First-principles data

compound  case  theory  remark  result
clean anatase TiO$_2$(101) surface  ordered monolayer of the thiol C8H18S (R-SH → RS* + H*, R = octyl, H* on a surface anion)  rev-vdW-DF2  this kind of calculation missed its lab check; at one density or more, protons moved, so the layer isn't quite the equation's product  surface density that minimises the energy per adsorbed molecule (2.58, 3.45 and 5.17 compared) 2.58 molecules/nm²
bare (0001)-oriented α-Al$_2$O$_3$ substrate  ordered monolayer of the thiol C12H10S (R-SH → RS* + H*, R = biphenyl-4-yl, H* on a surface anion)  BEEF-vdW on rev-vdW-DF2 geometries  this kind of calculation missed its lab check  surface density that minimises the energy per adsorbed molecule (2.56, 3.41 and 5.11 compared) 3.41 molecules/nm²
bare Cu(111) surface  ordered monolayer of the carboxylic acid C19H38O2 (R-COOH → RCOO* + ½ H2, R = octadecyl)  rev-vdW-DF2  this kind of calculation missed its lab check  surface density that minimises the energy per adsorbed molecule (3.64, 4.55 and 5.21 compared) 5.21 molecules/nm²
bare W(110) surface  ordered monolayer of the thiol C11H24S (R-SH → RS* + ½ H2, R = undecyl)  rev-vdW-DF2  this kind of calculation missed its lab check  surface density that minimises the energy per adsorbed molecule (3.54, 4.04 and 4.72 compared) 3.54 molecules/nm²
adsorbate-free monoclinic WO$_3$(001) surface  ordered monolayer of the carboxylic acid C7H6O2 (R-COOH → RCOO* + H*, R = phenyl, H* on a surface anion)  rev-vdW-DF2  this kind of calculation missed its lab check; at one density or more, protons moved, so the layer isn't quite the equation's product  grafting density that minimizes the energy per molecule (candidates 1.84 and 3.69) 3.69 molecules/nm²
bare Mo(110) surface  ordered monolayer of the alkyne C14H26 (R-C≡CH → RCC* + ½ H2, R = dodecyl)  rev-vdW-DF2  this kind of calculation missed its lab check  surface density that minimises the energy per adsorbed molecule (3.58, 4.09 and 4.77 compared) 3.58 molecules/nm²
α-quartz SiO2(0001) with 9.7 geminal silanols per nm²  ordered monolayer of the silanetriol C12H28O3Si (O-H* + R-Si(OH)3 → O-Si(OH)2R* + H2O, R = dodecyl)  BEEF-vdW on rev-vdW-DF2 geometries  this kind of calculation missed its lab check; the silanes aren't cross-linked; at one density or more, includes a rearrangement of the surface  grafting density that minimizes the energy per molecule (candidates 3.25 and 4.87) 3.25 molecules/nm²
clean Cu$_2$O(111)  ordered monolayer of the sulfonic acid C8H18O3S (R-SO3H → RSO3* + H*, R = octyl, H* on a surface anion)  BEEF-vdW on rev-vdW-DF2 geometries  this kind of calculation missed its lab check; a non-stoichiometric surface may be more stable; at one density or more, not every molecule is bonded to the surface; at one density or more, protons moved, so the layer isn't quite the equation's product; at one density or more, includes a rearrangement of the surface  grafting density that minimizes the energy per molecule (candidates 3.23 and 4.84) 3.23 molecules/nm²
bare Co(0001) surface  ordered monolayer of the carboxylic acid C3H6O2 (R-COOH → RCOO* + ½ H2, R = ethyl)  BEEF-vdW on rev-vdW-DF2 geometries  this kind of calculation missed its lab check  surface density that minimises the energy per adsorbed molecule (3.81, 4.76 and 5.44 compared) 4.76 molecules/nm²
clean TiN(100)  ordered monolayer of the phosphonic acid C4H11O3P (R-PO(OH)2 → RPO3H* + ½ H2, R = butyl)  rev-vdW-DF2  this kind of calculation missed its lab check  surface density that minimises the energy per adsorbed molecule (3.2, 3.74 and 4.48 compared) 3.20 molecules/nm²
bare Au(111) surface  ordered monolayer of the phosphonic acid C12H27O3P (R-PO(OH)2 → RPO3H* + ½ H2, R = dodecyl)  rev-vdW-DF2  this kind of calculation missed its lab check; without the herringbone reconstruction  surface density that minimises the energy per adsorbed molecule (3.43, 3.92 and 4.58 compared) 4.58 molecules/nm²
adsorbate-free monoclinic HfO$_2$(-111) surface  ordered monolayer of the thiol C11H24S (R-SH → RS* + H*, R = undecyl, H* on a surface anion)  r2SCAN+rVV10 on rev-vdW-DF2 geometries  this kind of calculation missed its lab check; at one density or more, protons moved, so the layer isn't quite the equation's product  grafting density that minimizes the energy per molecule (candidates 2.29 and 4.58) 2.29 molecules/nm²